Simulation summary

HSE06+D3 gives C6H8N2O2 in P21/c (P = 0.5 GPa) a largest C–ligand distance in the first coordination shell of 1.474 Å and a (V − V0)/V0 of -3.648 %. GGA-PBEsol predicts that Ga5N3As2 in C2 has a 50th-percentile optical transition energy of 4.449 eV. r²SCAN+rVV10 gives SnTaBa2O6 in P4/mmm a cell volume per atom of 14.3 Å³/atom. r²SCAN predicts that PbN3Cl in P21/m has a cell volume per atom of 17.1 Å³/atom. r²SCAN gives ordered Sn1.5Si1.5C in P3m1 an enthalpy of formation of 0.26 eV/atom. PBEsol+DMFT predicts that NiGaSe2 in P-4m2 (at 1.5 GPa) has a max. long-lived d moment (PM state) of 0.885 Bohr magnetons and a largest instantaneous d-shell magnetic moment of 1.035 Bohr magnetons. mBEEF predicts that GaNiPtCo in P4/nmm has a DOS near EF (about ±0.2 eV) of 0.650 states/eV per atom, a spin polarization near the Fermi level of -64.72 % and a largest local magnetic moment (spin contribution) of 1.489 Bohr magnetons. GGA-PBEsol predicts that Mo3Sb7 in Im-3m (+1% uniaxial strain along [001]) has a DOS near EF (about ±0.4 eV) of 0.835 states/eV per atom, an E_strained − E_unstrained of 0.832 meV/atom and a uniaxial stress (tension positive) of 1.240 GPa. GGA-PBEsol predicts that AlIrF6 in R-3 has a lowest optical phonon frequency at Γ (imaginary shown as negative) of 154.8 cm^-1, a mean clamped-ion dielectric constant of 2.781, a direction-averaged n(0) of 1.668 and an optical birefringence (extraordinary minus ordinary) of 0.043. HSE gives Sc4SrPbO8 in P-31m (fixed BaSrSc4O8 cell) a calculated lowest direct bandgap of 4.431 eV. B3PW91 gives ordered GaTe0.5S0.5 in P3m1 (P3m1-ordered, unlike-pair fraction 17%) a calculated band-gap energy of 1.17 eV. HSE predicts that Ga3AlPAs2Sb in P1 has an enthalpy of formation of -0.43 eV/atom. r²SCAN gives ZrNH in P4/nmm a cell volume per atom of 11.7 Å³/atom. PBEsol+DMFT predicts that Cu3AgCo in R3m (-3% biaxial strain in (0001), no Poisson relaxation) has a calculated band-gap energy of 0.00 eV. HSE gives Ga3HgIr4 in P4/mmm (fixed Ir4ZnGa3 cell) a calculated band-gap energy of 0.00 eV. r²SCAN gives Ni2B in I4/mcm (sheared by +2.25% between the [001] and [100] axes) an average nearest-neighbor distance ⟨dNN⟩ of 2.096 Å, a minimum first-shell coordination distance d_min of B of 2.096 Å and a largest B–ligand distance in the first coordination shell of 2.130 Å.